DFT results

Y at the Σ5 (210)[001] symmetric tilt grain boundary in bcc Mo, substituting on the most open Mo site, one solute atom per 0.89 nm² / DFT-r2SCAN (remark: this method missed its lab check) / segregation energy ΔE_seg from a bulk Mo substitutional site (negative if bound) -1.49 eV
Cr at the coincidence interface of Mo(001) with TiN(001), substituting for Mo 3.1 Å from the interface plane, one solute atom per 0.79 nm², matched at 8:9 surface cells, rotated by 45°, TiN strained by -0.7% and -0.7% / DFT-r2SCAN (remark: not checked against measurements; an idealized interface, with no sites tried inside the TiN) / segregation energy ΔE_seg from a bulk Mo substitutional site (negative if bound) -0.33 eV